DFT results

At the HSE06 level, a neutral In vacancy (site 2 of 2) in In2Ga5As7 (space group P1) (28-atom cell) (remark: doubtful) shows a net μ_spin per cell of 0.000 μB and a maximum atom-resolved spin moment of 0.000 μB.